Computed values

Q: What does DFT (r2SCAN) give for TlGaSi2O6 (I41/a, tetragonal)?
A: The crystal density is 4.62 g/cc, the E_compound − E_competing phases is -2 meV/atom and the cohesion energy is 5.62 eV/atom.

Q: What does DFT (r2SCAN) give for Zr2TaGe2 (P4/mbm, tetragonal)?
A: The crystal density is 9.20 g/cc, the E_compound − E_competing phases is 19 meV/atom, the cohesion energy is 6.21 eV/atom and the Fermi-level density of states is 0.35 per eV per atom.

Task: estimate the DFT (r2SCAN) result for monoclinic BaSi2O5.
Answer: crystal density 3.72 g/cc, E_compound − E_competing phases -3 meV/atom and cohesion energy 6.37 eV/atom
In the lab, BaSi2O5 (sanbornite, Pnma) shows a density of 3.712 g/cm³ (single crystal).

Task: estimate the r2SCAN+rVV10 result for CaB2C6 (Cccm, orthorhombic).
Answer: crystal density 2.16 g/cc, cohesion energy 7.00 eV/atom and Fermi-level density of states 0.003 per eV per atom

Q: What does DFT (r2SCAN) give for LiMgAg3 (P21/m, monoclinic)?
A: The crystal density is 6.92 g/cc, the E_compound − E_competing phases is 3 meV/atom, the cohesion energy is 2.54 eV/atom and the Fermi-level density of states is 0.28 per eV per atom.

Q: What does r2SCAN+rVV10 give for Sr3Se2S (Cc, monoclinic)?
A: The crystal density is 3.18 g/cc, the E_compound − E_competing phases is 377 meV/atom and the cohesion energy is 4.43 eV/atom.

Q: What does DFT (r2SCAN) give for MgHf3O (Cmcm, orthorhombic)?
A: The crystal density is 10.77 g/cc, the E_compound − E_competing phases is 181 meV/atom, the cohesion energy is 5.75 eV/atom and the Fermi-level density of states is 0.54 per eV per atom.

Task: estimate the r2SCAN+U result for Y5Mo2O12 (C2, monoclinic).
Answer: crystal density 5.48 g/cc and E_compound − E_competing phases -6 meV/atom

Task: estimate the DFT (r2SCAN) result for EuIr4In2Ge4 (I-42m, tetragonal).
Answer: crystal density 11.40 g/cc, E_compound − E_competing phases -43 meV/atom and cohesion energy 5.20 eV/atom

Task: estimate the DFT (r2SCAN) result for LaRh2B2C (I4/mmm).
Answer: crystal density 8.05 g/cc, E_compound − E_competing phases -16 meV/atom and Fermi-level density of states 0.33 per eV per atom

Task: estimate the r2SCAN+rVV10 result for BaLa2PdO5 (P4/mbm, tetragonal).
Answer: crystal density 7.18 g/cc, E_compound − E_competing phases -35 meV/atom and cohesion energy 6.22 eV/atom

Task: estimate the DFT (r2SCAN) result for RaAs8 (P-1, triclinic).
Answer: crystal density 5.49 g/cc, E_compound − E_competing phases 1 meV/atom and cohesion energy 3.05 eV/atom